DFT results

formula & system & theory & remark & ¹⁷O C_Q [MHz] \\
\hline
amorphous Ga-Zn oxide (Ga:Zn = 1:2) & O atom (bonded to 2 Ga and 1 Zn; 3.92 Å from the defect) at interstitial H (charge +1; as a hydroxyl; nearest metals Ga at 2.5 Å, Zn at 2.6 Å, Zn at 2.7 Å, Ga at 2.8 Å and Zn at 3.0 Å) & LAK on r2SCAN geometries & such values missed their lab check; a learned potential made the glass; includes a lasting rearrangement of the glass; the sign means little, as η is near 1 & 4.34 \\
amorphous In-Zn oxide (In:Zn = 5:1) & O atom (bonded to 3 In; 2.37 Å from the defect) at an O vacancy holding two H (charge +2; as one H on metal and a hydroxyl; the missing O was bonded to 3 In; nearest metals In at 1.9 Å, In at 2.2 Å, In at 2.7 Å, In at 3.1 Å and In at 3.3 Å) & LAK on r2SCAN geometries & such values missed their lab check; a learned potential made the glass & 4.25 \\
amorphous In-Ga mixed oxide with a molar In-to-Ga ratio of 1:1 & O atom (bonded to 1 In and 2 Ga at 1.82 to 2.27 Å), pristine, quenched model 6 & LAK on r2SCAN geometries & such values missed their lab check; a learned potential made the glass & -3.68 \\
amorphous In-Zn oxide (In:Zn = 1:2) & O atom (bonded to 3 In and 1 Zn; 2.82 Å from the defect) at interstitial H (charge +1; as a hydroxyl; nearest metals Zn at 2.3 Å, Zn at 2.4 Å, In at 2.5 Å, Zn at 2.5 Å and Zn at 2.6 Å) & LAK on r2SCAN geometries & such values missed their lab check; a learned potential made the glass & -1.91 \\